DFT results

formula; space group; case; functional; remark; result
TiMnPt2; I4/mmm, no. 139; -; r²SCAN; -; net magnetic moment 1.0 μB per atom
NiIn4; Pm-3m, no. 221; -; SCAN; -; density of states within about 0.2 eV of the Fermi level 0.502 states/eV per atom
MnIrCoGe; F-43m, no. 216; at 3 GPa; r2SCAN-L; -; net magnetic moment 1.3 μB per atom
Cd2HgZnSe4; Cm; +1.6% biaxial strain in the (001) plane, other dimensions held; TPSS; -; calculated band gap 0.3 eV
magnesiocoulsonite (MgV2O4); -; +3% biaxial strain in the (001) plane, other dimensions held; PBEsol; "not the ground state; without LO-TO splitting"; highest zone-center phonon frequency 620 cm⁻¹
Cd2SeTe; R3m, no. 160; -; Stillinger-Weber (force field); -; volume 31 Å³ per atom
Cs2TiSe3; Cmcm, no. 63; +2% biaxial strain in the (010) plane; HSE06; -; "lattice constant a 13.39 Å; lattice constant b 9.326 Å; lattice constant c 7.007 Å; density 4.180 g/cm³; mean distance to the nearest neighbour 2.838 Å; shortest distance from Se to its first shell of neighbours 2.337 Å"
Al4P2AsSb; P-42m; -; LDA; -; calculated smallest direct gap 0.475 eV